DFT-r2SCAN run on TaNbC (Pmc21) finished: enthalpy of formation = -0.68 eV atom⁻¹
r2SCAN+rVV10 run on CuZn3Ga (Cmcm) finished: enthalpy of formation = -0.02 eV atom⁻¹